DFT results

r2SCAN on r2SCAN+rVV10 geometries predicts that a surface Ir atom (bonded to 9 Ir, and to O of the adsorbate; 1.2 Å below the adsorbate-free surface's top heavy atom) beside intact adsorbed O2 on Ir(111)-(2×2)-O (θ = 1/4, fcc sites) (θ = 0.98 nm⁻²) has a Bader charge on Ir in the ground state of 0.22 e and a Bader charge on Ir in the core-hole state, including the charge of the hole of 0.05 e.